[r2SCAN+SOC] tetragonal NaLiCdSnTe4 in I-4: harmonic average of the effective mass of holes over crystal directions = 0.381 mₑ
[rVV10] trigonal HgSnGaF6 (mercury tin gallium fluoride) in P3 (remark: without LO-TO splitting): highest Γ-point phonon frequency = 478 1/cm
[DFT-HSE06] orthorhombic intermetallic Y2Rh2In in Immm: calculated band gap = 0.0 eV
[DFT-HSE06] rhombohedral ordered CdSe0.5Te0.5 in R3m, uniaxial strain ∥ [0001]: -2%: calculated lowest direct bandgap = 1.104 eV
[GFN1-xTB (tight binding)] hexagonal ordered W0.25Mo0.75Se2 in P-6m2 (remark: doubtful: it relaxed to a cell whose proportions differ from the given one's by over 8%): lowest zone-center optical phonon frequency (negative if imaginary) = 11.21 1/cm
[PBEsol+DMFT] monoclinic MgRuO4 (magnesium ruthenium oxide) in P2/c: maximum long-time d-shell magnetic moment in the paramagnetic phase = 0.685 μB, largest unscreened (instantaneous) d-shell local moment = 1.819 μB, effective mass enhancement = 1.542
[DFT (LDA)] tetragonal CaCu2As2 (calcium copper arsenide) in I4/mmm (remark: doubtful: it includes the strain energy of another functional's geometry): E_f = -0.5 eV atom⁻¹
[DFT-HSE06] tetragonal CuHg2AlSe4 (copper mercury aluminum selenide) in I-42m: volume = 26 Å³ per atom
[HSE06+BSE] orthorhombic Mg2ZnO3 (magnesium zinc oxide) in Immm, shear strain of +2.4% between the [010] and [100] directions: n at 589 nm including e–h interaction = 1.962
[PET-OMAD-S (machine-learned potential)] hexagonal NaO (sodium peroxide) in P-62m: average lattice thermal conductivity at room temperature = 3.166 W/m·K, 300 K lattice thermal conductivity (LTC) transverse to the c axis = 3.142 W/m·K, c-axis κ_lat at room temperature = 3.214 W/m·K, mean phonon thermal conductivity κph at room temperature, excluding phonon-isotope scattering = 3.167 W/m·K
[DFT-PBEsol] 1T-cobalt ditelluride: ab-plane electron-phonon resistivity at room temperature = 18.62 uOhm cm, ρph(300 K) along c = 41.30 uOhm cm, λep = 0.477, electronic mean free path at room temperature = 6.652 nm
[MS1] trigonal intermetallic Sc3Zn2Ga in P-3m1: volume = 19 Å³ per atom
[DFT-HSE06] cubic Cs2NaZnF6 (cesium sodium zinc fluoride) in Fm-3m, at a pressure of 8 GPa: lowest zone-center optical phonon frequency (negative if imaginary) = -306.3 1/cm
[DFT-PBEsol] Sc4Se3STe2 in C2 (remark: doubtful): ⟨ε∞⟩ = 12.02, zero-frequency electronic refractive index (directional average) = 3.467
[SevenNet-l3i5 (machine-learned potential)] WGe2 in I4/mmm, +2% biaxial strain in the (001) plane (remark: without LO-TO splitting): highest Γ-point phonon frequency = 257 1/cm
[PET-OMat-S (machine-learned potential)] TiCo4Ag3 in I4/mmm: single-crystal elastic constant C44 = 73.23 GPa, Voigt-Reuss-Hill Poisson ratio ν_VRH = 0.321, longitudinal acoustic velocity (polycrystalline average) = 4.644 km s⁻¹, isotropic aggregate VS = 2.385 km s⁻¹, Debye temperature ΘD from the average sound velocity = 329.9 K
[DFT-HSE06] La2Ag2O5 in C2/m, -3% biaxial strain in the (100) plane: volume = 15 Å³ per atom
[DFT-PBEsol] tetragonal intermetallic Ti2CuPd5 in I4/mmm (remark: doubtful: two programs disagree under PBEsol): average DOS within approximately ±0.2 eV of the Fermi level = 1.081 states/eV per atom
[DFT-r2SCAN] orthorhombic intermetallic Au2Al in Cmc21: E_f = -0.3 eV atom⁻¹; vs experimental value: Au2Al (γ): formation enthalpy = -104.7 kJ/mol
[DFT (LDA)] Cd3ZnSTe3 in R3m: E_f = -0.4 eV atom⁻¹
[DFT-HSE06] tetragonal intermetallic Ca2AuPd in P4/mmm: average DOS within approximately ±0.2 eV of the Fermi level = 0.316 states/eV per atom, Fermi-surface average of vF = 8.608 10⁵ m/s, arithmetic mean of the Voigt and Reuss shear moduli = 24.92 GPa, E_VRH = 64.46 GPa, single-crystal elastic constant C11 = 84.86 GPa, single-crystal elastic constant C12 = 33.37 GPa
[MN15-L] ScInGa2N4 in P2/m, +3% uniaxial strain along [001], other dimensions held: calculated band gap = 1.2 eV
[TPSS] orthorhombic intermetallic Rh2CdSn3 in Fmmm: average DOS within approximately ±0.2 eV of the Fermi level = 0.586 states/eV per atom
[DFT-HSE06] tetragonal LaRu2Al2B (lanthanum ruthenium aluminum boride) in P4/mmm: average DOS within approximately ±0.2 eV of the Fermi level = 0.281 states/eV per atom